We ran SOGGA11-X on triclinic Mg₂Zn₄S₅Se (P1, no. 1) (remark: doubtful: it includes the strain energy of another functional's geometry) and found that its energy relative to the composition-weighted average of Zn₆S₅Se and Mg₆S₅Se in their R3 forms is 3.495 meV atom⁻¹.